Simulation summary

With PBEsol, we obtain for Ge2N2O (Cmc21) a lowest optical phonon at the zone centre (negative if imaginary) of 136.5 cm⁻¹ and a mean electronic relative permittivity of 4.105.
With PBE, we obtain for La2 O2 Se1 (P$\bar{3}$m1, No. 164) a lowest optical phonon at the zone centre (negative if imaginary) of 97.91 cm⁻¹.
Calculations on B4 W1 (Immm, No. 71) (under biaxial strain of -0.75% in the (001) plane) with MACE-MPA-0 (machine-learned potential) yield a lowest optical phonon at the zone centre (negative if imaginary) of 239.1 cm⁻¹.
With PET-OMAD-S (machine-learned potential), we obtain for cubic SrTiO$_{3}$ a lowest optical phonon at the zone centre (negative if imaginary) of -63.12 cm⁻¹.